Within DFT (r2SCAN), HfTi₂Ag (P4/mmm) is found to have a density of states at the Fermi energy of 0.73 per eV per atom.
Within r²SCAN shifted to the HSE06 gap, Na4SrSi3O9 (R32) is found to have a static refractive index n(0) of 1.57, an ε_inf of 2.47, a n(589 nm) of 1.58, a double refraction at long wavelengths of 0.001, a birefringence at a wavelength of 589 nm of 0.001 and an Abbe number Vd of 64.
Fe3PtO (Pm-3m) was studied in DFT (r2SCAN) (remark: elastically unstable), where its D_calc equals 10.3 g/cm^3.
Sr₃InN₃ (P6₃/m) was studied in DFT (r2SCAN), where its in-plane (ab) hole effective mass equals 6.8 m_e and its hole effective mass along c equals 0.54 m_e.
Within r²SCAN+rVV10, Na₄SnSe₄ (P4̄2₁c) is found to have a mean atoms-in-molecules (AIM) basin volume for Na of 10.4 Å3, a mean atoms-in-molecules (AIM) basin volume for Sn of 20.7 Å3 and a mean atoms-in-molecules (AIM) basin volume for Se of 43.8 Å3.
Rb₂UO₂F₄ (C2/m) was studied in DFT (r2SCAN), where its E_form equals -3.34 eV atom⁻¹.
digenite (Cu₉S₅) was studied in DFT (r2SCAN), where its mean atoms-in-molecules (AIM) charge on Cu equals 0.49 e and its mean atoms-in-molecules (AIM) charge on S equals -0.89 e.
Within DFT (r2SCAN), Sr₅Rh₃ (P6₃/mcm) is found to have a number of 4d electrons per rhodium atom in filled states of 9.1 and an occupied Rh 4d band centre relative to EF of -1.39 eV.